First-principles data

[r²SCAN+rVV10] bare Ge(100), with buckled dimers (p(2×2)), C atom (bonded to 3 H and C) of intact adsorbed BuSH, coverage 0.78 per nm²: bond length C-H = 1.09 Å, bond length C-C = 1.52 Å, height above the adsorbate-free surface's top heavy atom = 1.9 Å
[r²SCAN+rVV10] hydroxylated α-Al2O3(0001) surface with 15.3 bridging OH groups per nm², C atom (bonded to H and 2 C; one of 3 alike) of intact adsorbed In(acac)3, coverage 0.73 per nm²: bond length C-H = 1.08 Å, shortest bond length C-C = 1.39 Å, longest bond length C-C = 1.41 Å, height above the adsorbate-free surface's top heavy atom = 3.4 Å
[r²SCAN+rVV10] fluorinated monoclinic HfO2(-111) surface (18.3 F/nm²), C atom (bonded to 2 H, C and S) of intact adsorbed BuSH, coverage 0.76 per nm² (remark: the surface is metastable, as it has a lower form; a bond of the surface opens): bond length C-H = 1.09 Å, bond length C-C = 1.52 Å, bond length C-S = 1.83 Å, height above the adsorbate-free surface's top heavy atom = 1.3 Å
[r²SCAN+rVV10] p(2×2)-O/Pt(111) (0.25 ML, fcc hollow), C atom (in C5H4N; bonded to H and 2 C; 3.7 Å above the adsorbate-free surface's top heavy atom) of reacted pyridine (split into C5H4N (on O and Pt) and H (on Pt)), coverage 0.94 per nm² (remark: other products may be lower): bond length C-H = 1.08 Å, shortest bond length C-C = 1.37 Å, longest bond length C-C = 1.40 Å
[r²SCAN+rVV10] fluorinated m-ZrO2(001) with 7.5 bridging F/nm², C atom (in C3H9Si; bonded to 3 H and Si; C-Si 1.86 Å; one of 2 alike) of reacted SiMe3Cl (split into C3H9Si (on O) and Cl (on Zr)), coverage 0.93 per nm² (remark: other products may be lower): bond length C-H = 1.09 Å, height above the adsorbate-free surface's top heavy atom = 2.5 Å
[r²SCAN+rVV10] adsorbate-free Ru (0001) facet, C atom (bonded to 2 H and 2 C) of intact adsorbed Si(nPr)(OMe)3, coverage 0.63 per nm²: bond length C-H = 1.10 Å, shortest bond length C-C = 1.52 Å, longest bond length C-C = 1.53 Å, height above the adsorbate-free surface's top heavy atom = 3.5 Å
[r²SCAN+rVV10] hydroxylated β-Ga2O3(010), with 5.8 terminal OH and 5.8 bridging OH per nm², C atom (in C2H5O; bonded to 3 H and C) of the adsorbed product of the step OH* + EtOH → OEt* + H2O, coverage 0.73 per nm² (remark: the product may have lower forms): bond length C-H = 1.09 Å, bond length C-C = 1.52 Å, height above the adsorbate-free surface's top heavy atom = 1.0 Å
[r²SCAN+rVV10] a-Ta2O5 functionalized with OH at 4.7 groups/nm², C atom (in C2H3O2; bonded to 3 H and C) of reacted acetic acid (split into C2H3O2 (on Ta) and H (on O)), coverage 0.79 per nm² (remark: one small patch, and a learned potential made the glass; the surface is metastable, as it has a lower form; other products may be lower): bond length C-H = 1.09 Å, bond length C-C = 1.50 Å, height above the adsorbate-free surface's top heavy atom = -0.8 Å